First-principles data

Sr3OS2 [P-3m1]; SevenNet-l3i5 (machine-learned potential); C44 39.74 GPa; Poisson's ratio (Voigt–Reuss–Hill average) 0.266; longitudinal wave velocity of the polycrystalline aggregate 4.947 km/s; polycrystalline shear wave velocity 2.792 km/s; elastic-constant Debye temperature TD 320.0 K
CrFe4Pt [F-43m, No. 216]; HSE06; C44 74.34 GPa; largest on-site spin moment 3.800 μ_B; Poisson's ratio (Voigt–Reuss–Hill average) 0.278; longitudinal wave velocity of the polycrystalline aggregate 5.137 km/s; polycrystalline shear wave velocity 2.851 km/s; elastic-constant Debye temperature TD 394.4 K
RhCo2Sn [P4/mmm, No. 123]; MACE-MPA-0 (machine-learned potential); C44 96.21 GPa; Poisson's ratio (Voigt–Reuss–Hill average) 0.335; longitudinal wave velocity of the polycrystalline aggregate 4.965 km/s; polycrystalline shear wave velocity 2.476 km/s; elastic-constant Debye temperature TD 343.4 K
Ca2RhAl3 [R-3m, No. 166]; MACE-MPA-0 (machine-learned potential); C44 47.84 GPa; Poisson's ratio (Voigt–Reuss–Hill average) 0.247; longitudinal wave velocity of the polycrystalline aggregate 5.995 km/s; polycrystalline shear wave velocity 3.476 km/s; elastic-constant Debye temperature TD 423.8 K